DFT results

formula, space group, functional, result, measured
AlSr2AsO6, Fm-3m, "a calculation of effective masses (r2SCAN on HSE06's structure, without spin-orbit coupling)", hole effective mass in the lightest direction 1.71 m_e; maximum eigenvalue of the hole effective-mass tensor 1.71 m_e; energy separation between the highest and second-highest valence bands at the VBM k-point 0.00 eV; closest approach in energy of the next band to the lowest conduction band in the vicinity of the CBM 3.92 eV; minimum splitting between the top two valence bands near the VBM 0.00 eV, -
BeYbF4, I4_1/a, r2SCAN meta-GGA, net magnetization 0.00 μ_B/atom, -
MoW2Se4S2, P3m1, r2SCAN+D4, "m*_DOS,e 1.08 m_e; closest approach in energy of the next band to the lowest conduction band in the vicinity of the CBM 0.63 eV; smallest principal value of the conduction-band effective mass tensor 0.29 m_e; splitting between the lowest and next conduction bands at the conduction band minimum 0.69 eV; density of states effective mass of holes m_dh 1.55 m_e; minimum splitting between the top two valence bands near the VBM 0.17 eV", -
In3ZrSiTe, P4/nmm, r2SCAN meta-GGA, density 6.72 g/cm3; atomisation energy per atom 3.72 eV atom⁻¹; total DOS at the Fermi energy 0.33 per eV per atom, -
Au3Rh3Ac4Y5, R3, "r2SCAN, from the Fermi surface", average Drude plasma frequency 1.56 eV, -
SnAgLiS3, Cc, HSE06 hybrid DFT, computed smallest direct gap 1.93 eV; computed E_g^SOC 1.92 eV, -
AlAg, P2_13, r2SCAN meta-GGA, "solar absorptance α_s (flat surface) 25 %; quasi-static Q_LSPR (−ε_1/ε_2) at 633 nm 0.71; reflectance at 633 nm 78 %; visible light transmission (VLT) at 10 nm film thickness 10 %; 633 nm reflectivity contrast between light polarizations 0 points; principal plasma energy ratio ħω_p,mid/ħω_p,max 1", -
svyatoslavite (CAS2), -, r2SCAN meta-GGA, density 2.69 g/cm3; energy relative to competing phases 3 meV/atom; atomisation energy per atom 6.42 eV atom⁻¹, "density = 2.7 g/cm³ (svyatoslavite, monoclinic)"